amorphous SiO2 with 4.1 OH per nm², reaction O-H* + MoOF4 → O-MoF4(OH)*, 1.45 nm² cell; r²SCAN+rVV10 (remark: one patch of a glass that a learned potential made; the slab has a lower form); length of the new H-O bond in the product 1.04 Å; length of the new Mo-O bond in the product 1.91 Å